First-principles data

formula & case & functional & remark & result \\
\hline
ZB Al0.75Sc0.25N containing 4.17% magnesium and 4.17% silicon (cation basis) & fully relaxed Al32Sc12Si2Mg2N48 supercell, one special quasi-random structure & DFT (LDA) & not checked against measurements & lattice constant a 4.461 Å \\
zinc blende AlN with Sr on 4.17% of the cation sites and Si on 4.17% of the cation sites & stress-free, one quasi-random Al44Sr2Si2N48 cell & DFT (LDA) & not checked against measurements & lattice constant a 4.378 Å \\
wurtzite GaN with 16.7% Ca and 16.7% Zr on the cation sublattice & (0001) film, +2% biaxial strain, one Ga32Ca8Zr8N48 SQS & DFT-PBEsol & not checked against measurements & lattice constant a 3.423 Å; lattice constant c 5.178 Å \\
zinc blende Zn0.67Mg0.33O with uncompensated vacancies on 4.17% of the O sites & fully relaxed Zn32Mg16O46 supercell, one special quasi-random structure & DFT (LDA) & not checked against measurements & lattice constant a 4.468 Å \\
ZB GaN containing 37.5% zinc and 12.5% tungsten (cation basis) & fully relaxed Ga24Zn18W6N48 supercell, one special quasi-random structure & DFT-PBEsol & not checked against measurements & lattice constant a 4.567 Å \\
ZB GaN containing 16.7% strontium and 16.7% hafnium (cation basis) & fully relaxed Ga32Sr8Hf8N48 supercell, one special quasi-random structure & DFT-PBEsol & not checked against measurements & lattice constant a 4.731 Å \\
Mg/Nb co-substituted Pca2₁ Hf0.5Zr0.5O2 (Mg on 6.25% of cation sites, Nb on 12.5% of cation sites) & fully relaxed Hf13Zr13Nb4Mg2O64 supercell, one special quasi-random structure & DFT-HSE06 & not checked against measurements & lattice constant a 5.251 Å; lattice constant b 5.013 Å; lattice constant c 5.053 Å \\
perovskite BaZrO3:Sn (6 Sn_Zr per 8 f.u.) & one quasi-random atomic arrangement, vanishing stress tensor, symmetry P4/mmm, pseudo-cubic axes a, b, c from shortest to longest & DFT-PBEsol & not checked against measurements; its symmetry isn't settled & lattice constant a 4.130 Å; lattice constant b 4.130 Å; lattice constant c 4.150 Å; volume per formula unit 70.79 Å³; mean bond angle at the anions that join octahedra 180.0 degrees \\
Ga/P co-substituted Pca2₁ Hf0.5Zr0.5O2 (Ga on 6.25% of cation sites, P on 6.25% of cation sites) & fully relaxed Hf14Zr14Ga2P2O64 supercell, one special quasi-random structure & r2SCAN+rVV10 & not checked against measurements & lattice constant a 5.266 Å; lattice constant b 5.016 Å; lattice constant c 5.079 Å \\
zinc blende GaN with Sr on 4.17% of the cation sites and Si on 4.17% of the cation sites & stress-free, one quasi-random Ga44Sr2Si2N48 cell & DFT-PBEsol & not checked against measurements & lattice constant a 4.525 Å \\
gadolinium-doped Hf0.25Zr0.75O2 in the polar Pca2_1 phase, Gd on 6.25% of cation sites with compensating V_O on 1.56% of O sites & fully relaxed Zr23Hf7Gd2O63 supercell, one special quasi-random structure & DFT-PBEsol & not checked against measurements & lattice constant a 5.266 Å; lattice constant b 5.061 Å; lattice constant c 5.095 Å \\
polar orthorhombic (Pca21) HfO2 with Ce on 12.5% of the cation sites & (001) film at -2% biaxial strain, one quasi-random Hf28Ce4O64 cell & r2SCAN+rVV10 & not checked against measurements & lattice constant a 5.167 Å; lattice constant b 4.971 Å; lattice constant c 5.179 Å \\